Rb2CdF2Cl2, (100) film, about 9 Å thick (on the ordered crystal's own axes), with Cu for the outermost Cd / DFT-HSE06 / ionization potential: 7.0 eV
(010)-oriented orthorhombic Lu2S2Te surface in #71, 5.2 Å film / HISS / ionization potential: 6.5 eV
(010)-oriented monoclinic Ga3AlSeTe5 surface in #8, 8.3 Å film / DFT-r2SCAN / ionization potential: 5.6 eV
SiAs2 (silicon diarsenide), neutral V(Si) (site 2 of 2) in a sheet, 48-atom cell / DFT-HSE06 / ionization potential: 5.7 eV
InGa2Te3 in C2/m, sheet, 1 layer / r2SCAN+D3(BJ) / ionization potential: 5.2 eV
(010)-oriented triclinic Pb2CdS2Se surface in #1, 4.2 Å film / DFT-HSE06 / ionization potential: 5.5 eV
CdZn2Se3 in P21/m, sheet, 1 layer / r2SCAN+D4 / ionization potential: 6.3 eV
(101)-oriented α-cuprous aluminum tetrabromide surface in #112, 10.0 Å film / PBEsol+D3(BJ) / ionization potential: 5.8 eV
monoclinic Ge2PtS2Te2 in #12, 2D sheet, 1 layer / HSE06+D3 / ionization potential: 6.2 eV
(100)-oriented tetragonal Al5PSb4 surface in #82, 19.0 Å film / DFT-HSE06 / ionization potential: 5.0 eV
Na3Ca2TaO6 in Fddd, (001) surface, 14.6 Å film / optB88-vdW / ionization potential: 3.9 eV
tetragonal VOF (vanadium(III) oxyfluoride) in #92, (001) slab, 4.6 Å film / r2SCAN+D3(BJ)-ATM / ionization potential: 3.7 eV
(110)-oriented zinc blende beryllium polonide surface, 6.2 Å film / HISS+SOC / ionization potential: 5.1 eV
(100)-oriented monoclinic Ga5P3As2 surface in #5, 17.5 Å film / DFT-PBEsol / ionization potential: 4.9 eV
(11-20)-oriented rhombohedral PbSnTe2 surface in #160, 4.4 Å film / MS2 / ionization potential: 4.9 eV
(100)-oriented monoclinic Ag2B2SSe3 surface in #5, 4.5 Å film / DFT-HSE06 / ionization potential: 6.0 eV
orthorhombic WMoSSe3 in #26, 2D sheet, 1 layer / r2SCAN+D3(BJ) (remark: doubtful) / ionization potential: 5.7 eV
(010)-oriented monoclinic Bi2InS4I surface in #12, 9.8 Å film / DFT-HSE06 / ionization potential: 6.2 eV
(10-11)-oriented magnesium metagermanate ilmenite surface, 4.1 Å film / DFT-r2SCAN / ionization potential: 5.6 eV
vacancy-ordered double perovskite cesium hexachlorotellurate(IV), (111) slab, 6.0 Å film / DFT-PBEsol / ionization potential: 6.0 eV
(110)-oriented cubic NaReF6 surface in #225, 8.9 Å film / DFT-HSE06 / ionization potential: 7.3 eV
(110)-oriented tetragonal Pb3Sn2S4Se surface in #107, 11.7 Å film / DFT-PBEsol / ionization potential: 4.0 eV
HfSn2S3Se3, Pb(Sn) (next to 4 S and 2 Se) in a sheet, 10% Pb / r2SCAN+rVV10 / ionization potential: 6.3 eV
(100)-oriented tetragonal ScAsS surface in #129, 10.9 Å film / DFT-HSE06 / ionization potential: 5.2 eV
(11-20)-oriented hexagonal SrHSBr surface in #186, 7.0 Å film / DFT-PBEsol / ionization potential: 5.4 eV
(010)-oriented orthorhombic SnSi3 surface in #44, 6.6 Å film, hydrogen-capped / DFT-HSE06 / ionization potential: 4.8 eV
(11-20)-oriented trigonal Cd2ZnS2Te surface in #156, 10.4 Å film / DFT-r2SCAN / ionization potential: 5.4 eV
(110)-oriented tetragonal Li2BrI surface in #122, 10.7 Å film / r2SCAN+D4 / ionization potential: 6.9 eV
rhombohedral Sn3S4Se2 in #146, 2D sheet, 1 layer / r2SCAN+D3(BJ) (remark: doubtful) / ionization potential: 6.6 eV
monoclinic B2NAs in #5, 2D sheet, 2 layers / DFT (LDA) / ionization potential: 5.5 eV
(010)-oriented monoclinic YWN3 surface in #12, 7.1 Å film / HSE12s / ionization potential: 5.3 eV
(11-20)-oriented trigonal Rb2YScS4 surface in #164, 5.9 Å film / HISS / ionization potential: 4.9 eV